Computed values

[LDA] AgAlF6In2 in Fm-3m: conduction-band effective mass = 0.48 m₀
[GGA-PBEsol] Al5Cu4Rh in P4/m: mean atomic volume = 12.9 Å³/atom
[HSE06] D019 WIr3 in P63/mmc: D(E) averaged from about 0.2 eV below to about 0.2 eV above EF = 0.361 states/eV per atom
[GGA-PBEsol] RbK3Tl2I6 in C2: directionally averaged hole effective mass (harmonic mean) = 0.851 m₀, GH = 6.08 GPa, Young's modulus (Voigt–Reuss–Hill average) = 15.88 GPa, highest phonon frequency at q = 0 for the cell used in the calculation = 118.6 cm⁻¹, ΔH_mix relative to K2TlI3 (Immm) and Rb2TlI3 (Immm) = 0.683 meV per atom, Poisson's ratio (Voigt–Reuss–Hill average) = 0.307
[MS0] hexacelsian (barium aluminosilicate) in P-3: formation energy per atom = -3.23 eV per atom; vs experiment: BaAl2Si2O8 (phase not stated): formation enthalpy = -4222.1 kJ/mol (298 K)
[PET-OMat-S (machine-learned potential)] ClLi4N in R-3m, (0001) in-plane biaxial strain of +1%: energy difference ΔE with respect to the unstrained lattice = 0.849 meV per atom, mean biaxial stress (tension positive) = 1.048 GPa
[MACE-MPA-0 (machine-learned potential)] Ag2LuO4Y3 in Amm2: GH = 30.34 GPa, Young's modulus (Voigt–Reuss–Hill average) = 79.66 GPa, highest phonon frequency at q = 0 for the cell used in the calculation = 536.7 cm⁻¹, ΔH_mix relative to Y2AgO2 (I4/mmm) and Lu2AgO2 (I4/mmm) = -0.313 meV per atom, Poisson's ratio (Voigt–Reuss–Hill average) = 0.313, longitudinal wave speed cL in a polycrystal = 4.137 km/s
[WC] LaSc2NSe2 in P-3m1: D(E) averaged from about 0.2 eV below to about 0.2 eV above EF = 0.412 states/eV per atom
[HSE06+BSE] AlBr5Cs2 in P4/mmm: binding energy of the lowest Q = 0 exciton = 1.115 eV, 589 nm refractive index with excitonic contributions included = 1.848
[GGA-PBEsol] SrMgZn2Ga2 in P-3m1: D(E) averaged from about 0.2 eV below to about 0.2 eV above EF = 0.374 states/eV per atom, GH = 31.56 GPa, Young's modulus (Voigt–Reuss–Hill average) = 79.30 GPa, single-crystal elastic constant C11 = 121.8 GPa, single-crystal elastic constant C12 = 39.98 GPa, single-crystal elastic constant C13 = 25.97 GPa
[r²SCAN] MgZn3SeSTe2 in Pm: theoretical smallest valence-to-conduction band gap at the same k-point = 1.477 eV
[CHGNet 0.3.0+D3(BJ) (machine-learned potential)] SrBi2O4 in R-3m, +4.5% uniaxial strain along [11-20]: mean atomic volume = 18.5 Å³/atom
[SevenNet-l3i5 (machine-learned potential)] zinc-blende cadmium selenide, -1.5% axial strain in the [110] direction (remark: without LO-TO splitting): top zone-centre optical mode = 164 cm⁻¹; vs experiment: unstrained CdSe (zincblende, F-43m): zone-centre TO phonon = 169 cm⁻¹ (300 K)
[HSE06] Cd2SeTe in I-42d, at a pressure of 0.5 GPa: lattice parameter a = 6.331 angstrom, c = 12.64 angstrom, density = 5.654 g/cc, mean nearest-neighbour (NN) spacing = 2.703 angstrom, shortest Te–neighbor distance in the first coordination shell = 2.821 angstrom, longest center-to-vertex distance in the Te coordination polyhedron = 2.821 angstrom
[rMS-RPBEl] Ti4NbVSi4 in P4/m: formation energy per atom = -0.72 eV per atom
[GGA-PBEsol] tantalum pentoxide in Pmmn, -1.5% axial strain in the [010] direction: energy difference ΔE with respect to the unstrained lattice = 2.391 meV per atom, uniaxial tensile stress (negative in compression) = -3.697 GPa
[TASK] BiOS2Sb in P4/nmm, +3% equibiaxial strain in (001), other strain components zero: theoretical smallest valence-to-conduction band gap at the same k-point = 0.804 eV
[HSE06] Ru3Ti4W in I4/mmm: D(E) averaged from about 0.2 eV below to about 0.2 eV above EF = 0.568 states/eV per atom
[GGA-PBEsol] CdGa4P4Se in R3m, +1% uniaxial strain along [0001], other dimensions held: lowest zone-center optical phonon frequency (negative if imaginary) = 36.45 cm⁻¹
[r²SCAN] CdF6GaIn in P312, +3.6% equibiaxial strain in (0001), other strain components zero: mean nearest-neighbour (NN) spacing = 2.064 angstrom, shortest Ga–neighbor distance in the first coordination shell = 1.921 angstrom, longest center-to-vertex distance in the Ga coordination polyhedron = 1.921 angstrom
[PET-OMat-S (machine-learned potential)] Ge3SeTe2 in Immm: mean atomic volume = 25.6 Å³/atom
[r²SCAN] HInO2 in R3m: formation energy per atom = -1.56 eV per atom
[r²SCAN] Cu2HfY3 in P4/mmm: (ρλ)_c = 33.19 10⁻¹⁶ Ω m²
[PET-OMat-S (machine-learned potential)] PdSb3Zr2 in P-4m2, (001) in-plane biaxial strain of -1.5%: lowest zone-center optical phonon frequency (negative if imaginary) = 73.38 cm⁻¹